Within r2SCAN meta-GGA, an O vacancy with one H 3.6 Å away (charge 0; as H on metal; the missing O was bonded to 1 In, 1 Ga and 1 Zn; the metals nearest to the vacant site are In at 1.9 Å, In at 2.0 Å, In at 2.1 Å, In at 3.3 Å and In at 3.8 Å) in amorphous In-Ga-Zn oxide (In:Ga:Zn = 2:1:2) (remark: not checked against measurements; a learned potential made the glass; this form is never the stable one in HSE06) is found to have an RMS field spread σ$_B$ of the whole In, Ga and H EPR hyperfine pattern about its center of gravity of 212.2 mT, an overall ESR hyperfine broadening from In, Ga and H nuclei (standard deviation σ, single dominant nucleus excluded) of 75.9 mT and a participation ratio (PR) of the spin density as a fraction of a roughly 160-atom cell of 0.077.

An O vacancy holding one H (charge 0; as H on metal; the missing O was bonded to 2 Ga and 1 Zn; nearest metals Ga at 1.6 Å, Zn at 2.1 Å, Ga at 2.8 Å, Ga at 3.1 Å and Ga at 3.2 Å) in Ga-Zn-O in the amorphous phase (Ga:Zn at. ratio 5:1) was studied in HSE06 on r²SCAN geometries (remark: not checked against measurements; a learned potential made the glass; this form is never the stable one in HSE06), where its RMS field spread σ$_B$ of the whole In, Ga and H EPR hyperfine pattern about its center of gravity equals 163.3 mT, its overall ESR hyperfine broadening from In, Ga and H nuclei (standard deviation σ, single dominant nucleus excluded) equals 7.0 mT and its participation ratio (PR) of the spin density as a fraction of a roughly 170-atom cell equals 0.025.

An O vacancy with one H 3.6 Å away (charge 0; as H on metal; the missing O was bonded to 3 In and 1 Ga; the metals nearest to the vacant site are Zn at 1.7 Å, Ga at 1.8 Å, In at 2.5 Å, Zn at 2.9 Å and Zn at 3.5 Å) in a-In–Ga–Zn–O with cation ratio In:Ga:Zn = 3:1:2 was studied in HSE06 on r²SCAN geometries (remark: not checked against measurements; a learned potential made the glass; this form is never the stable one in HSE06), where its RMS field spread σ$_B$ of the whole In, Ga and H EPR hyperfine pattern about its center of gravity equals 66.9 mT, its overall ESR hyperfine broadening from In, Ga and H nuclei (standard deviation σ, single dominant nucleus excluded) equals 17.8 mT and its participation ratio (PR) of the spin density as a fraction of a roughly 170-atom cell equals 0.041.

An O vacancy with one H 2.7 Å away (charge 0; as H on metal; the missing O was bonded to 2 In and 2 Zn; the metals nearest to the vacant site are In at 2.0 Å, Zn at 2.0 Å, In at 2.2 Å, Zn at 2.7 Å and Ga at 3.6 Å) in a-In–Ga–Zn–O with cation ratio In:Ga:Zn = 5:1:6 was studied in LAK on r²SCAN geometries (remark: not checked against measurements; a learned potential made the glass; this form is never the stable one in HSE06), where its RMS field spread σ$_B$ of the whole In, Ga and H EPR hyperfine pattern about its center of gravity equals 504.7 mT, its overall ESR hyperfine broadening from In, Ga and H nuclei (standard deviation σ, single dominant nucleus excluded) equals 14.9 mT and its participation ratio (PR) of the spin density as a fraction of a roughly 160-atom cell equals 0.030.

An O vacancy (charge +1; the missing O was bonded to 3 Ga; nearest metals Ga at 1.6 Å, Ga at 1.8 Å, Ga at 2.1 Å, In at 3.1 Å and Ga at 3.6 Å) in amorphous In-Ga oxide (In:Ga = 1:2) was studied in r2SCAN meta-GGA (remark: not checked against measurements; a learned potential made the glass; it may ionize in a larger cell; this form is never the stable one in HSE06), where its RMS field spread σ$_B$ of the whole In, Ga and H EPR hyperfine pattern about its center of gravity equals 51.7 mT, its overall ESR hyperfine broadening from In, Ga and H nuclei (standard deviation σ, single dominant nucleus excluded) equals 40.6 mT and its participation ratio (PR) of the spin density as a fraction of a roughly 180-atom cell equals 0.065.

An O vacancy with one H 3.5 Å away (charge 0; as H on metal; the missing O was bonded to 1 In, 1 Ga and 2 Zn; the metals nearest to the vacant site are Zn at 1.6 Å, Ga at 2.1 Å, Zn at 2.2 Å, Zn at 2.2 Å and Zn at 3.6 Å) in amorphous InGaZnO$_4$ (a-InGaZnO$_4$) was studied in LAK on r²SCAN geometries (remark: not checked against measurements; a learned potential made the glass; this form is never the stable one in HSE06), where its RMS field spread σ$_B$ of the whole In, Ga and H EPR hyperfine pattern about its center of gravity equals 8.9 mT, its overall ESR hyperfine broadening from In, Ga and H nuclei (standard deviation σ, single dominant nucleus excluded) equals 4.9 mT and its participation ratio (PR) of the spin density as a fraction of a roughly 170-atom cell equals 0.088.

Within r2SCAN meta-GGA, an O vacancy (charge +1; the missing O was bonded to 3 Ga; nearest metals Ga at 1.9 Å, Ga at 2.2 Å, Ga at 3.1 Å, Ga at 3.1 Å and Ga at 3.2 Å) in amorphous Ga$_2$O$_3$ (a-Ga$_2$O$_3$) (remark: not checked against measurements; a learned potential made the glass; this form is never the stable one in HSE06) is found to have an RMS field spread σ$_B$ of the whole In, Ga and H EPR hyperfine pattern about its center of gravity of 51.0 mT, an overall ESR hyperfine broadening from In, Ga and H nuclei (standard deviation σ, single dominant nucleus excluded) of 32.3 mT and a participation ratio (PR) of the spin density as a fraction of a roughly 180-atom cell of 0.054.

Within r2SCAN meta-GGA, an O vacancy holding one H (charge 0; with one electron trapped on metals) in amorphous Ga-Zn oxide (Ga:Zn = 1:1) (remark: not checked against measurements; a learned potential made the glass; such forms are almost never the stable ones; some sites may ionize in a larger cell; some sites aren't minima in HSE06) is found to have a standard deviation of the full EPR spectrum due to In, Ga and H hyperfine coupling, averaged over 33 sites of 71.1 mT, a second-moment width √M$_2$ of the whole EPR spectrum from In, Ga and H hyperfine couplings (lowest of 33 sites) of 2.2 mT, an rms width of the whole ESR spectrum from In, Ga and H hyperfine splittings (largest of 33 sites) of 170.2 mT and a site-to-site scatter (1σ, 33 sites) in the standard deviation of the entire EPR pattern arising from In, Ga and H hyperfine interactions of 48.8 mT.